Computed values

1. Al3P2As in P63mc: DFT-PBEsol static k value 10.9